{"formula": "PdTeSe", "sg": "P3m1", "case": "(11-20) surface, 9.9 Å film", "xc": "PBE", "⟨dNN⟩ [Å]": 2.534, "film thickness (nucleus to nucleus) [Å]": 7.591, "minimum nearest-neighbour distance [Å]": 2.470}
{"formula": "MoGeSi", "sg": "I4mm", "case": "(110) surface, 11.5 Å film", "xc": "PBEsol", "surface energy σ [J/m^2]": 2.20}
{"formula": "melilite-type La2Si3N4O3", "xc": "PBEsol", "calculated direct gap Eg,dir [eV]": 3.271}
{"formula": "ordered Ga0.4Al0.6", "sg": "No. 12", "xc": "PBE", "unit cell dimension a [Å]": 9.374, "b-axis lattice constant [Å]": 2.961, "unit cell dimension c [Å]": 7.180}
{"formula": "In5GaAsP2Sb3", "sg": "Pm", "xc": "PET-MAD-S 1.6 (machine-learned potential)", "heat of formation [eV per atom]": -0.25}
{"formula": "tetragonal spinel LiZnNbO4", "case": "Zr substitutional on Nb (Zr_Nb), 1 in 4", "xc": "PBEsol", "unit cell dimension a [Å]": 6.094, "unit cell dimension c [Å]": 8.356, "average distance from the dopant site to its 6 nearest neighbors [Å]": 2.093, "relative variation of the volume per atom [%]": 1.099}
{"formula": "VO2", "sg": "Pnma", "case": "(001) surface, 16.8 Å film", "xc": "WC", "work function Φ [eV]": 4.52, "measured": "VO2 (P21/c): work function 4.81 eV"}
{"formula": "HfZr2TiO8 (hafnium zirconium titanium oxide)", "sg": "No. 42", "case": "N substitutional on O (N_O) (4-fold site), 1 in 16", "xc": "PBE", "net spin magnetisation per cell [Bohr magnetons]": 1, "highest spin moment of any atom [Bohr magnetons]": 0.549}
{"formula": "Cd2Sn2As3P", "sg": "No. 5", "xc": "PBEsol", "cell volume per atom [Å³ per atom]": 27.2}
{"formula": "(111) Au surface", "case": "11.7 Å film", "xc": "PBE", "remark": "doubtful: it includes the strain energy of another functional's geometry", "surface energy σ [J/m^2]": 0.59, "measured": "Au (Fm-3m): mean surface energy 1.41 J/m² (at melting point, in vacuum, zero creep)"}
{"formula": "Sc-Pb compound Sc3Pb", "sg": "No. 139", "case": "(100) surface plane, 6.5 Å film", "xc": "PBEsol", "⟨dNN⟩ [Å]": 3.078, "film thickness (nucleus to nucleus) [Å]": 4.407, "minimum nearest-neighbour distance [Å]": 3.050}
{"formula": "ordered NbAs0.5P0.5", "sg": "No. 44", "xc": "PBEsol", "DOS near EF (about ±0.4 eV) [states/eV per atom]": 0.270}